Computed values

the aqueous cleavage of the Si-N bond of SiF3-N(SiH3)2 (a cluster model of silicon nitride) by F⁻, 1 further explicit water, etchant at 1 mol/L, associative path | PBE0-D3(BJ)/SMD//B3LYP-D4 (remark: this method missed its lab check; with so few waters the separated reactants lie too high, so the etchant seems too reactive) | reactant-complex free energy at 25 °C, referenced to the free reactants 31.3 kJ mol⁻¹ | G<sub>rel</sub> of the 1st intermediate (adduct, T = 25 °C, referenced to separated reactants) -70.0 kJ mol⁻¹ | G<sub>rel</sub>(TS2) at 25 °C (Si–O bond making, isolated reactants = 0) -35.9 kJ mol⁻¹ | Gibbs energy ΔG of the 2nd intermediate (addition complex) relative to the infinitely separated reactants at 25 °C -35.2 kJ mol⁻¹ | Gibbs free energy of TS3 (H transfer) relative to the separated reactants at 25 °C -0.3 kJ mol⁻¹ | Gibbs energy of the third reaction intermediate (adduct) minus the summed Gibbs energies of the individual reactants at 25 °C -53.7 kJ mol⁻¹